DFT results

## K$_3$WS$_4$ in I$\bar{4}$3m, cubic, neutral $\mathrm{V_{K}}$, 32-atom cell, chemical potentials of the pure elements
r²SCAN+SOC results
ΔE$_f$: 1.1 eV

## ScHfPd$_6$ in P6$_3$/mmc, hexagonal, neutral $\mathrm{V_{Hf}}$, 32-atom cell, chemical potentials of the pure elements
MS0 results
remark: doubtful: it includes the strain energy of another functional's geometry
ΔE$_f$: 6.0 eV

## GeSi$_4$C$_2$ in Cm, monoclinic, neutral $\mathrm{Ge_{i}}$, 42-atom cell, chemical potentials of the pure elements
SevenNet-l3i5 (machine-learned potential) results
ΔE$_f$: 1.0 eV

## SnGe3O8 in P2/m, neutral Ge vacancy (site 1 of 2), 48-atom cell, from the pure elements
r2SCAN meta-GGA results
ΔE$_f$: 12.4 eV